Calculated properties

Calculations on La2CoNiO6 (R-3) with optB88-vdW yield a magnetization M of 0.22 μ_B/atom.
Calculations on NbTeS4 (#12) with HSE06+D3(BJ) yield a ΔEf of -0.53 eV/atom.
With BEEF-vdW, we obtain for LaIn2BiTe4 (#10) ((001) in-plane biaxial strain of +1.2%) an energy relative to the unstrained structure of 1.349 meV/atom and a mean biaxial stress (tension positive) of 0.481 GPa.
With PBEsol+DMFT, we obtain for Zr2CoSi2 (#71) a maximum dynamically screened moment of a d shell in the paramagnetic state of 0.152 Bohr magnetons, a largest instantaneous d-shell magnetic moment of 1.411 Bohr magnetons and a quasiparticle mass renormalisation of 1.171.
With MACE-MPA-0 (machine-learned potential), we obtain for LaFe2Ge2 (#139) (remark: without LO-TO splitting) a highest-frequency Γ mode without LO–TO splitting of 251 cm⁻¹.
Calculations on PbMg3SeTe3 (Pmm2) with LDA yield a volume of 33.9 Å³ per atom.
With PBEsol, we obtain for MoCu4 (#166) (with the lattice vectors of MoPd4) a calculated band gap of 0.00 eV.
Calculations on CdZn5SSe5 (#6) with MACE-MPA-0+D3(BJ) (machine-learned potential) yield a ΔEf of -0.69 eV/atom.
Calculations on InAl7N5AsP2 (#6) with r²SCAN (remark: without LO-TO splitting) yield a highest-frequency Γ mode without LO–TO splitting of 726 cm⁻¹.
Calculations on OsO2 (#136) with LDA yield a DOS within ~0.2 eV of EF of 0.527 states/eV per atom.
Calculations on Ti2VMoN2 (#44) with r2SCAN+rVV10 yield a ΔEf of -1.09 eV/atom.
With PBEsol, we obtain for ZnAl6SiN8 (#111) a lowest optical phonon frequency at Γ (imaginary shown as negative) of 170.0 cm⁻¹, an average electronic part of the relative permittivity of 4.920, a lattice thermal conductivity (κxx + κyy + κzz)/3 at 300 K of 56.59 W m-1 K-1, a κph(300 K) perpendicular to the c axis of 59.36 W m-1 K-1, a κL along the c axis at 300 K of 51.05 W m-1 K-1 and a κl,avg (300 K, no isotope scattering) of 59.23 W m-1 K-1.
With rVV10, we obtain for LiSr2AgO4 (#123) ([001] axis strained uniaxially by -3%) a volume of 13.9 Å³ per atom.
Calculations on Sr2F2ClBr (P4mm) with r²SCAN yield a ΔEf of -3.53 eV/atom.
With r²SCAN, we obtain for SrHgCu2As2 (#164) a ΔEf of -0.37 eV/atom.
Calculations on theta-Al2O3 (at a pressure of 3 GPa) with DD-r2SCANH yield a calculated band gap of 8.60 eV. Measurements on Al2O3 (θ, C2/m) at ambient pressure find a band gap of 7.4 eV.
With optB88-vdW, we obtain for YCu2Al (#166) a DOS within ~0.2 eV of EF of 0.403 states/eV per atom and a mean Fermi velocity ⟨vF⟩ of 6.101 10⁵ m/s.
Calculations on In3Al2PAs4 (#160) with AM05 yield a hole effective mass mh* harmonically averaged over directions of 0.107 m0.
With r²SCAN, we obtain for KSiO2H (#63) a lowest optical phonon frequency at Γ (imaginary shown as negative) of 16.59 cm⁻¹, an average electronic part of the relative permittivity of 1.927 and a mean long-wavelength refractive index of 1.388.
Calculations on Cs4AuCuAs2 (#12) with PET-MAD-S 1.6 (machine-learned potential) (remark: without LO-TO splitting) yield a highest-frequency Γ mode without LO–TO splitting of 250 cm⁻¹.
Calculations on W5Nb3 (#6) with TPSS (remark: doubtful: it includes the strain energy of another functional's geometry) yield a ΔEf of 0.15 eV/atom.
With LDA, we obtain for CuZnInSe3 (#8) a ΔEf of -0.48 eV/atom.
Calculations on Th4N4ClF3 (#8) with PBEsol yield a vt (polycrystal) of 2.004 km/s and a Debye temperature ΘD from the average sound velocity of 252.7 K.
With HSE06, we obtain for Pb3Sn3SeS5 (Cm) a shortest Pb–X distance (X in the first shell) of 2.786 Å and a longest Pb–neighbour distance in the first coordination sphere of 2.791 Å.